DFT results

Within MS2, monoclinic TiSiN₂O [No. 9] is found to have a mean atomic volume of 14.1 Å3/atom. rhombohedral indium gallium oxide (InGaO₂) [No. 160] was studied in rev-vdW-DF2, where its mean atomic volume equals 16.3 Å3/atom.